First-principles data

formula & case & functional & remark & activation energy of the vacancy hop relative to that of Ru itself (difference in barriers minus vacancy binding) [eV] \\
\hline
K on Ru's site in amorphous Ru70Ta30 & mean over sites & r²SCAN & this method missed its lab check; a learned potential made the glass; some hops differ from the host atom's; only 1 site gave a value; sites were chosen for an easy hop of the host's atom & -3.22 \\